First-principles data

Task: estimate the rev-vdW-DF2 result for CH3C(CH2)(CH3)NH2 adsorbed on TiN(100) exposing both N and Ti atoms.
Answer: shortest C–Ti bond length between adsorbate and surface 2.23 angstrom, shortest N–Ti bond length between adsorbate and surface 2.27 angstrom, longest C–C bond in the adsorbed species 1.54 angstrom and C-N bond length of the adsorbed species 1.52 angstrom

Task: estimate the r2SCAN+rVV10 result for CF adsorbed on a bare TiSi2 (C54) (001) slab (undissociated, 0.64 molecules/nm²) (remark: the thin slab distorts; the surface is metastable, as it has a lower form; at best metastable, as a reacted form is lower in r2SCAN+rVV10).
Answer: shortest bond from adsorbate C to surface Ti 2.45 angstrom, shortest bond from adsorbate C to surface Si 1.86 angstrom and largest Δr(C–F) upon adsorption 0.129 angstrom

Task: estimate the r2SCAN+rVV10 result for ZnEt2 adsorbed on bare anatase TiO2(101) (undissociated, 0.52 molecules/nm²).
Answer: shortest bond from adsorbate C to surface Ti 2.58 angstrom, shortest bond from adsorbate Zn to surface O 2.08 angstrom and largest Δr(Zn–C) upon adsorption 0.085 angstrom